α-AlF3(01-12) with a single AlF3 ad-unit, reaction Al(dmae)* + F* + Hdmae(g) → Al(dmae)2* + HF(g) (dmae = 2-dimethylaminoethoxide) at the added Al atom (originally bonded to 5 F), 1.92 nm² surface cell; rev-vdW-DF2//r²SCAN+rVV10 (remark: not checked against measurements); energy of reaction for ligand uptake -0.31 eV
amorphous Si3N4 with 4.3 F and 4.3 NH per nm², Al atom (bonded to 3 C, and to N of the surface) of intact adsorbed AlMe3, coverage 0.86 per nm²; r²SCAN on r²SCAN+rVV10 geometries (remark: one small patch, and a learned potential made the glass; the surface is metastable, as it has a lower form); Al Bader charge (ground state) 2.30 e; final-state partial charge on Al from Bader analysis, including the charge of the core hole 2.37 e; ΔN_Bader of the adsorbate (core-hole state minus ground state, overestimates charge transfer) 0.17
fluorinated (-111)-oriented slab of monoclinic HfO2 with 18.3 × 10¹⁴ fluorine atoms per cm², reaction HfH2* + F* + SiH4(g) → HfH3* + SiH3F(g) at a top Hf atom (originally bonded to 6 F; already out on the surface, 6.3 Å from its lattice site), restructured surface, 1.31 nm² supercell; RPBE//r²SCAN+rVV10 (remark: not checked against measurements; includes a rearrangement of the surface; the surface has many rebuilt forms, and lower ones may exist; the surface is metastable, as it has a lower form); energy of reaction for ligand uptake 0.38 eV
iodine-doped R3m InGaZnO4 with a dopant concentration of 3.1×10²¹ cm⁻³ (6.25% of the oxygen sites), Ga, Zn in separate layers, ordered array of neutral dopants, site adjacent to 1 Ga and 3 Zn atoms, undoped-host r2SCAN cell, SOC off; HSE06 on r²SCAN geometries (remark: not checked against measurements; the structure may be peculiar to so small a cell; its carriers are neither clearly free nor bound; the conduction band edge is ill-defined); conduction band edge shift ΔEc on doping (lowest split level) -0.510 eV; unfolding weight of the lowest-energy CBM sublevel 78 %; energy shift on doping of the second-lowest component of the split conduction band minimum 2.225 eV; spectral weight of the second-lowest CBM-derived level 11 %
diantimony tritelluride, Sb knock-on, tetradymite structure, PKA bonded to 6 Te, 140-atom supercell at 0 K, r2SCAN+rVV10 lattice, recoil along [-0.38 -0.62 1 0.15], 31° from the nearest bond direction, impact parameter 1.5 Å with the Te atom 2.6 Å ahead; r²SCAN molecular dynamics; highest kinetic energy reached by any atom except the primary knock-on atom after a recoil of 6.91 eV 3.1 eV; highest kinetic energy reached by any atom except the primary knock-on atom after a recoil of 7.57 eV 3.4 eV; highest kinetic energy reached by any atom except the primary knock-on atom after a recoil of 8.29 eV 3.7 eV
metathesis reaction AlH(CH3)2 + BBr3 → AlH(CH3)Br + BBr2CH3 in the gas phase; CCSD(T)//ωB97X-D3(BJ) (remark: not checked against measurements); enthalpy change from reactants to products at 298 K -118.8 kJ mol⁻¹
iridium interstitial in amorphous Al2SiO5, most stable site in each amorphous cell, cell-averaged; r²SCAN (remark: not checked against measurements; a learned potential made the glass); (+3/+2) defect level above the top of the valence band 0.69 eV; (+2/+1) defect level above the top of the valence band 1.07 eV; (+1/0) defect level above the top of the valence band 2.15 eV; (0/-1) defect level above the top of the valence band 2.88 eV
monoclinic ZrO2 (P21/c), Cl on O's site next to Ta on Zr's site, charge 0, spin 1, on the O site with 3 Zr at a mean 2.09 Å, about C1 symmetry, nucleus: Zr with 6 O at 2.03 to 2.26 Å and 1 Cl at 2.61 Å, 3.63 Å from the atom with the most spin; HSE06 (remark: hardly checked against measurements for such a metal; the isotropic part is numerically unsure by about 3 MHz; the isotropic part lacks core polarization); smallest-magnitude principal value of the ⁹¹Zr hyperfine tensor -4.26 MHz; ⁹¹Zr hyperfine interaction tensor eigenvalue of second-largest magnitude -4.66 MHz; largest-magnitude principal value of the ⁹¹Zr hyperfine tensor -5.90 MHz
bare Cu2O (111) substrate, surface Cu atom (bonded to 2 H and O, and to C of the adsorbate; 0.6 Å below the adsorbate-free surface's top heavy atom) beside reacted ZnEt2 (split into C2H5Zn (on Cu and O) and C2H5O (with O from the slab, with no bond to the surface)), areal coverage of 0.81 per square nanometer; r²SCAN ΔSCF on r²SCAN+rVV10 geometries (remark: its lab check passed, but had no case like this; another termination may be more stable; the surface is metastable, as it has a lower form; includes a rearrangement of the slab; other products may be lower; less sure for a transition metal in a compound); Cu 2p3/2 binding energy shift relative to the substrate peak 0.56 eV; initial-state contribution to the Cu 2p3/2 core-level shift relative to the substrate peak 0.16 eV; final-state term of ΔEB(Cu 2p3/2) relative to the substrate peak 0.40 eV
AlN(10-10), with one F on each top Al and one H on each top N, etch step *Al + *NH2 + HF(g) → *Al-F + NH3(g) (HF turning NH2 into NH3; once the site has reacted with 1 HF), 0.93 nm² cell; HSE06-D3(BJ)//r²SCAN+rVV10 (remark: not checked against measurements); ΔE_ads prior to reaction (< 0 when bound) -0.51 eV; reaction energy from separated reactants to separated products -0.80 eV; energy of the adsorbed products relative to the separated reactants -1.93 eV; desorption energy of the gas-phase product 1.13 eV
diffusion of Zn along the Cu(111)–α-Al2O3(0001) coincidence boundary, Al2O3 being Al-terminated, near-coincidence 13:4 cell, rotated through 13.9°, Al2O3 layer under -4.2% and -4.2% in-plane strain; RPBE (remark: the same calculation in r2SCAN missed its lab check; an idealized interface; metastable, as the host can rebuild around the defect; the cell's two interfaces act on each other across the thin layer); Ea along [-101], with any defect formation energy included 1.32 eV; Ea along [1-21], with any defect formation energy included 1.32 eV; activation energy difference relative to bulk diffusion, along the easiest direction -0.32 eV; activation enthalpy of s·δ·Dgb relative to volume diffusion, lowest-energy direction -0.87 eV
clean m-HfO2(001), C atom (in C4H10AlO; bonded to 3 H and C; one of 2 alike) of reacted AlMe2(OiPr) (split into C4H10AlO (on Hf and O) and CH3 (on Hf)), areal coverage of 0.95 per square nanometer; r²SCAN on r²SCAN+rVV10 geometries (remark: the surface is metastable, as it has a lower form; other products may be lower); C Bader charge (ground state) 0.04 e; final-state partial charge on C from Bader analysis, including the charge of the core hole -1.11 e; ΔN_Bader of the adsorbate (core-hole state minus ground state, overestimates charge transfer) 0.14; range of initial-state C 1s core-level shifts among like atoms (max − min) 0.11 eV